| Formula | Symmetry | Method | DOS(EF) [per eV per atom] |
|---|---|---|---|
| tetragonal VW5Mo4 | P4/mmm | r²SCAN | 0.45 |
| orthorhombic Zr2Ni2Si3 | Cmcm | r²SCAN | 0.36 |
| orthorhombic Ir11Zn6B6 | Pmmm | r²SCAN | 0.18 |
| hexagonal Ti4ZnAlC2 | P-6m2 | r²SCAN | 0.50 |
| hexagonal Rh3Sn | P63/mmc | r²SCAN | 0.79 |
| Ag2Au8Sn | C2/m | r²SCAN | 0.27 |
| tetragonal LaYAg2Bi4 | P4mm | r2SCAN+rVV10 | 0.40 |
| orthorhombic Ti2VSi6 | C222 | r²SCAN | 0.31 |
| orthorhombic AgZn5Al6 | Cmmm | r²SCAN | 0.29 |
| monoclinic Sr2Ag2RuO6 | C2/m | r²SCAN | 0.47 |
| BaPtTe | P-6m2 | r2SCAN+rVV10 | 0.058 |
| tetragonal Rh2ZrSn | I4/mmm | r²SCAN | 0.33 |
| hexagonal Mg2NiAl3 | P63/mmc | r²SCAN | 0.29 |
| tetragonal WFe2Ir | P4/mmm | r²SCAN | 0.56 |
| tetragonal CrCo2GaC | P4/mmm | r²SCAN | 0.59 |
| trigonal Ba3Cu4P4 | P-3m1 | r²SCAN | 0.45 |
| monoclinic La3Co4Zn2 | C2/m | r²SCAN | 0.66 |
| monoclinic KCuCrSe3 | P21/m | r²SCAN | 0.27 |
| CeSb | Fm-3m | r2SCAN+rVV10 | 0.45 |
| monoclinic Mg3IrZn2 | P2/m | r²SCAN | 0.28 |
| Tl2Cu2SeS3 | C2 | r²SCAN | 0.017 |
| monoclinic Y4Ni2SnGe4 | C2/m | r²SCAN | 0.41 |
| orthorhombic La8S11 | Cmcm | r2SCAN+rVV10 | 0.14 |
| rhombohedral Mg2Ni3Ga2 | R-3m | r²SCAN | 0.36 |